DFT results

Compound  Space group  Functional  Cell volume per atom [A^3/atom]
AlClS  P2_1/m  HSE06+D3  26